Computed values

Task: estimate the HSE06 hybrid DFT result for a Bi–C defect pair (BiGe–CGe) in diamond-cubic Ge [Fd-3m] (at the measured lattice, charge 0, spin 1/2, about C3v symmetry, nucleus: Ge with 4 Ge at 2.44 to 2.46 Å, 3.65 Å from the atom with the most spin, mean of 3 alike) (remark: the isotropic part lacks core polarization).
Answer: ⁷³Ge A-tensor principal component with the smallest absolute value -7.11 MHz, ⁷³Ge principal hyperfine coupling constant of intermediate magnitude -7.29 MHz and largest-magnitude principal value of the ⁷³Ge hyperfine tensor -8.70 MHz